Simulation summary

BN in F-43m, Cu on B's site, charge -1, 1 unpaired electron by HSE06 (remark: rough, as its electronic state depends on the k-points) → Cu–N distance to the 2 nearest N neighbors 1.80 Å, d(Cu–N) for the 3rd–4th nearest N atoms 1.80 Å
O vacancy near the interface of SiO2 on both polar faces of 4H-SiC, 5.2 Å into the amorphous SiO2 from interface 1, the Si face, (0001), of 4H-SiC against SiO2, total charge 0, reaction: Si-Si + NH3 → Si-NH2 + H-Si by r2SCAN (remark: one path at one site in one model; an end point may not be fully relaxed; more than one step, with one saddle converged; not checked against measurements) → transition-state energy relative to the isolated neutral site and gas-phase NH3 0.86 eV
reaction Ir(MeCp)(chd)* + O* → Ir(MeCp)* + cyclo[CH(O)CHCH2CH2CHCH]* on Ir(111) precovered with 5.0 O per nm², 1.61 nm² cell, chd: 1,3-cyclohexadiene by rev-vdW-DF2 (remark: this method missed its lab check on clean surfaces' barriers; the path may rise further; only an estimate, as no saddle converged) → activation barrier with respect to the separately adsorbed reactants 0.89 eV
amorphous In-Ga-O with In:Ga = 1:2, In atom (neighbours O at 2.12, 2.12, 2.15, 2.20, 2.23 and 2.38 Å; nearest metal Ga at 3.07 Å; 2.59 Å from the defect) at interstitial H (charge +1; as a hydroxyl; nearest metals Ga at 2.4 Å, Ga at 2.5 Å, In at 2.6 Å, Ga at 2.9 Å and In at 3.3 Å) by r2SCAN ΔSCF (remark: not checked against measurements; a learned potential made the glass; includes a lasting rearrangement of the glass; without the cell's charged background, about 0.2 eV higher per unit of positive charge) → indium 3d core-level binding energy minus its mean value in the film without defects -0.21 eV
CH3CHNCH3* on Al-terminated Ni2Al3(10-11) by detailed balance with unit sticking on optB88-vdW//rev-vdW-DF2 (remark: the same calculation in rev-vdW-DF2 missed its lab check on binding energies) → log₁₀ of the desorption rate coefficient in s⁻¹ at 200 °C -6.5, log₁₀ of the desorption rate coefficient in s⁻¹ at 300 °C -2.2, log₁₀ of the desorption rate coefficient in s⁻¹ at 400 °C 0.8
C2H5 adsorbed on the Al-terminated Al3Ti(110) surface pre-covered by 10.7 C nm⁻², 1.4 nm² cell by optB88-vdW//rev-vdW-DF2 (remark: the same calculation in rev-vdW-DF2 missed its lab check on clean surfaces; the surface itself rearranges; the layer rearranges into a lower form than its reference; the layer has a lower arrangement that the search missed; may include a further rebuilding of the surface) → formation energy referenced to gas-phase CH4 and H2 0.13 eV, change in E_ads with respect to the pristine surface (positive = less strongly bound) -0.99 eV
orthorhombic diantimony triselenide, Si interstitial defect (Si_i) by HSE06 (remark: a further charge may be stable; a lower state may be missing; this method missed its lab check) → most positive stable charge state 4 e, lowest stable charge state 0.00 e
gas-phase ligand exchange via proton transfer TaBr5 + HN(CH3)2 → Ta(N(CH3)2)Br4 + HBr by ωB97X-D3(BJ) → Ta-N distance (new bond, first product) 1.90 Å, Ta-N Mayer BO (bond formed, product 1) 1.37, Hirshfeld partial charge on the Ta atom of the first product 0.55 e, newly formed H–Br bond distance in product 2 1.42 Å, Mayer bond order between the newly bonded H and Br atoms in the second product 0.99
(2×1)-reconstructed Si(100) surface with one Si–OH and one Si–H per dimer, all Si–OH on the same side of the row, surface O atom (bonded to H and Si, and to Si of the adsorbate; donating an H bond to O; 0.1 Å below the adsorbate-free surface's top heavy atom) beside intact adsorbed SiH2, coverage 0.85 per nm² by HSE06 ΔSCF on r2SCAN+rVV10 geometries (remark: its lab check passed, but had no case like this; the surface is metastable, as it has a lower form; at best metastable, as a reacted form is lower) → O 1s core-level binding energy (CLBE, from the surface's pre-adsorption vacuum level, aligned to one measured peak) 537.78 eV
tantalum(IV) carbide in #225, in shear on (111) along [11-2], other stresses relaxed by PBEsol → true shear stress at a shear strain of 1.4% 3.78 GPa, true shear stress at a shear strain of 3.5% 9.37 GPa, true shear stress at a shear strain of 7% 17.8 GPa, true shear stress at a shear strain of 10.5% 26.2 GPa
amorphous In-Ga-O with In:Ga = 3:1, O atom (bonded to 3 In and 1 Ga; 3.09 Å from the defect) at interstitial H (charge +1; as a hydroxyl; nearest metals Ga at 2.4 Å, In at 2.6 Å, In at 2.7 Å, In at 2.8 Å and In at 3.1 Å) by r2SCAN (remark: such values missed their lab check; a learned potential made the glass) → C_Q (e²qQ/h) of ¹⁷O -1.83 MHz, EFG asymmetry parameter η 0.73
ScCp2Cl adsorbed on Al/Sc-terminated Al3Sc(111) precovered with 10.3 Sc per nm², 2.03 nm² cell by optB88-vdW//rev-vdW-DF2 (remark: the same calculation in rev-vdW-DF2 missed its lab check on clean surfaces; the program warned about an electronic state; an adsorbed state may be short-lived; it may split as it lands; it binds differently on the clean surface) → change in E_ads with respect to the pristine surface (positive = less strongly bound) -1.90 eV
reaction Pt(MeCp)(CH3)3(g) + 9 HCOOH(g) → Pt(s) + 18 CO(g) + 17 H2(g) by optB88-vdW//rev-vdW-DF2 (remark: this method missed its lab check, putting depositions too far uphill) → electronic energy change of the reaction, ΔE 20.47 eV, thermodynamic driving force as ΔG of reaction at 200 °C, each gas at 1 bar 0.15 eV, thermodynamic driving force as ΔG of reaction at 300 °C, each gas at 1 bar -3.21 eV, thermodynamic driving force as ΔG of reaction at 400 °C, each gas at 1 bar -6.59 eV
monoclinic ZrO2 in P21/c, Si on Zr's site next to interstitial O, charge -2, at a 3-fold site of O, C1 symmetry, local vibrational mode: the highest of 3, mainly a stretch of O-Si by r2SCAN (remark: its lab check passed, but had no case like this) → harmonic vibrational frequency shift on substituting ³⁰Si for the defect's ²⁸Si -5.7 cm⁻¹, Δω_harm (¹⁶O → ¹⁸O at an O site 1.63 Å from the defect Si) -32.7 cm⁻¹
wet-etch step in which water, helped by H3PO4, breaks the Si-Si bond of SiHF-Si on an edge of a ten-atom silicon cluster terminated by H (cluster model of the (100) Si face), 3 further explicit waters, etchant at 1 mol/L, associative path by r2SCAN-D4/SMD//B3LYP-D4 (remark: this method missed its lab check; the change with temperature is unreliable) → common logarithm of the transition-state theory (TST) rate per bond per second in 1 molar etchant at 80 °C -0.9, common logarithm of the transition-state theory (TST) rate per bond per second in 1 molar etchant at 160 °C -0.3
alpha-quartz SiO2 in P3221, Mg on Si's site next to S on O's site, charge +1, spin 1/2, about C1 symmetry, nucleus: S with 1 O at 1.59 Å and 1 Si at 2.32 Å, part of the defect and with the most spin by HSE06 (remark: this charge is never the stable one) → CQ(³³S) -36.5 MHz, EFG asymmetry parameter η 0.82, Voronoi atomic spin population ρ 0.676 electrons, PAW-sphere s spin population of the atom 0.021 electrons, atomic p spin population ρp (PAW sphere) 0.444 electrons, atomic d spin population ρd (PAW sphere) 0.007 electrons
the gas-phase protolysis Ti(CH3)(NH2)Cp2 + NH3 → Ti(NH2)2Cp2 + CH4 by transition-state theory with Eckart tunneling on ωB97M-V//ωB97X-D3(BJ) (remark: this method missed its lab check on rates) → decadic logarithm of the fraction of reactive collisions in the infinite-pressure limit at 100 °C -26.6, decadic logarithm of the fraction of reactive collisions in the infinite-pressure limit at 200 °C -21.8, decadic logarithm of the fraction of reactive collisions in the infinite-pressure limit at 300 °C -18.7, decadic logarithm of the fraction of reactive collisions in the infinite-pressure limit at 400 °C -16.4
α-aluminum(III) oxide in #167, Ga–Mg complex (GaAl–MgAl), charge +1, spin 1, about C1 symmetry, nucleus: O with 4 Al at 1.87 to 2.01 Å, 2.5 Å from the atom with the most spin by HSE06 → ¹⁷O principal hyperfine coupling constant (smallest in magnitude) 2.74 MHz, ¹⁷O principal hyperfine coupling constant (middle by magnitude) 2.84 MHz, largest-magnitude principal value of the ¹⁷O hyperfine tensor -28.9 MHz, A_iso^core(¹⁷O) 8.75 MHz
parallel bilayer MoGe2N4 sliding AbBcBbA BcCaCcB → AbBcBbA CaAbAaC (sites lettered from the bottom, anions in capitals), sites lettered from the bottom, anions in capitals by rev-vdW-DF2 (remark: not checked against measurements) → lattice constant a (taken from the isolated layer and kept fixed) 3.010 Å, change in electrostatic potential difference across the slab (vacuum above minus vacuum below) -213.8 mV, switchable vertical polarization in 2D (half the absolute difference in areal dipole density between the two states) 0.947 pC/m, maximum interfacial shear stress between the sliding layers 518 MPa, second-order 2D elastic constant C11 of a single sheet 443.7 N/m, second-order 2D elastic constant C12 of a single sheet 139.4 N/m
titanium monoaluminide in #123, L10 structure, in shear on (110) along [1-10], other stresses relaxed by r2SCAN (remark: not checked against measurements; run without spin, though a magnetic state lies lower at the highest stress) → shear strain (engineering) at peak stress 22.5 %
reaction Mo(C6H6)2* → Mo(cyclo[CCHCHCHCHCH])(C6H6)* + H* on Si-terminated tetragonal MoSi2(112) precovered with 6.1 Cl per nm², 1.65 nm² cell by RPBE//rev-vdW-DF2 (remark: the surface itself rearranges; includes a transfer of charge that depends on the cell, and is probably overstated; the layer rearranges into a higher form than its reference, and a lower one may exist; the search may have missed a lower arrangement of the layer; may include a further rebuilding of the surface; only an estimate, as no saddle converged) → ETS − EIS, with the adsorbed reactant as initial state 2.99 eV
reduced-density amorphous InGaZnO4 (ρ = 4.75 g cm⁻³), O atom (bonded to 2 Ga and 1 Zn; to 2 Ga and 2 Zn without the defect; 3.39 Å from the defect) at two interstitial H from a split H2 (charge 0; as one H on metal and a hydroxyl; the metals nearest to either H are Zn at 1.6 Å, Ga at 2.5 Å, Zn at 2.5 Å, Ga at 3.2 Å and In at 3.7 Å) by HSE06 on r2SCAN geometries (remark: such values missed their lab check; a learned potential made the glass) → C_Q (e²qQ/h) of ¹⁷O 4.43 MHz
isolated Zr adatom on C49-type ZrSi2(110) with Si termination, top atoms shifted to the lowest form found in the cut's own cell by RPBE (remark: the same calculation in r2SCAN missed its lab check on pure metals' adatoms; its lowest form is Si vacancy plus Zr on Si's site plus 2 × Si adatom; a lower path may exist; may include the magnetism of the slab's underside; this form of the face wouldn't be stable in equilibrium) → height of the saddle point above the unreconstructed defect for motion across [001] 1.81 eV
cyclo[CH2CH2CH2CH2CH2]* on Al/Cu-terminated θ CuAl2 (101) by detailed balance with unit sticking on r2SCAN+rVV10//rev-vdW-DF2 (remark: the same calculation in rev-vdW-DF2 missed its lab check on binding energies) → log₁₀ of the desorption rate coefficient in s⁻¹ at 200 °C 11.9, log₁₀ of the desorption rate coefficient in s⁻¹ at 300 °C 12.5, log₁₀ of the desorption rate coefficient in s⁻¹ at 400 °C 12.8
monoclinic hafnium(IV) oxide, F–Ti complex (FO–TiHf), on the O site with 3 Hf neighbours at a mean 2.08 Å, net spin 0 μB at charge +1 and 1 μB at charge 0, in a metastable form at charge 0 by HSE06 (remark: the host also self-traps holes; such energies were too low in their lab check) → vertical emission energy for radiative hole capture at charge state 0 2.28 eV, Franck-Condon photoionization energy for hole release from charge +1 4.47 eV
gas-phase abstraction Ru(CH2CHCH2)2(cod) + OH → Ru(cyclo[CH2CH2CHCHCH2CHCHCH])(CH2CHCH2)2 + H2O, cod: 1,5-cyclooctadiene by ωB97X-D3(BJ) → activation entropy at 298 K and 1 bar relative to the separated reactants on the doublet surface -122.5 J/(mol K), ZPE contribution to ΔH‡ relative to the separated reactants on the doublet surface 0.5 kJ mol⁻¹
Hf0.5Zr0.5O2 + 12.5 at.% Sc (cation basis), orthorhombic Pbca, antipolar, with 3.12% of O sites empty to balance the dopant charge, clamped to the polar phase's (111) plane at +2% biaxial strain, in its own lowest orientation, one quasi-random Hf14Zr14Sc4O62 cell by HSE06 on r2SCAN+rVV10 geometries (remark: not checked against measurements; the polar phase is strongly distorted) → HOMO energy relative to the polar Pca2_1 film, anion-aligned -0.04 eV, CBM position referenced to the CBM of the polar Pca21 film, using anion alignment -0.01 eV
Mo in Im-3m, randomly placed Cu atoms on Mo sites, 6.0 per 100 lattice sites by r2SCAN on PBEsol geometries → DOS at EF 0.57 states/(eV atom)
rhombohedral dibismuth tritelluride in #166, Pd-for-Bi substitution (PdBi) by DD-RSH-CAM (remark: a charge may not be stable; this method missed its lab check on levels) → ZPL (e⁻ capture at q = 0) 0.46 eV
rutile tin(IV) oxide in #136, Ar diffusing interstitially, path: the lowest for long-range travel along one line, charge 0 by HSE06 (remark: not checked against measurements) → diffusion barrier 0.23 eV, ΔVm (> 0 if the migration barrier rises under compression) 1.2 Å^3, strain derivative of the migration barrier for biaxial strain in the (001) plane (tensile positive) -26 meV/%, lower limit over orientations of the slope of hopping barrier versus tensile strain, uniaxial loading along [100] -7 meV/%, highest change in migration barrier per unit tensile strain over all orientations, uniaxial stress along [100] -4 meV/%
ordered Hf0.5Zr0.5O2 in #7, Ta–vacancy complex (TaHf–VHf), polar orthorhombic phase, Hf and Zr in alternate (001) planes, charge -1 by r2SCAN → Q_O (Bader, single atom at r = 3.1 Å from the defect centre) -1.25 e, Q_Zr (Bader, single atom at r = 3.2 Å from the defect centre) 2.67 e, Q_O (Bader, single atom at r = 3.2 Å from the defect centre) -1.23 e, Q_O (Bader, single atom at r = 3.3 Å from the defect centre) -1.26 e, Q_O (Bader, single atom at r = 3.4 Å from the defect centre) -1.31 e, Q_O (Bader, single atom at r = 3.6 Å from the defect centre) -1.32 e
hafnium(III) nitride in #225, random distribution of F on the N sublattice, 2.9 per 100 lattice sites, or 6% of the N sites by PBEsol → typical F–F nearest-neighbor distance 5.22 Å, typical distance d(F–N) to the closest N atom 3.00 Å, typical distance d(F–Hf) to the closest Hf atom 2.31 Å, typical N–N nearest-neighbor distance 3.15 Å, typical distance d(N–Hf) to the closest Hf atom 2.23 Å, typical Hf–Hf nearest-neighbor distance 3.07 Å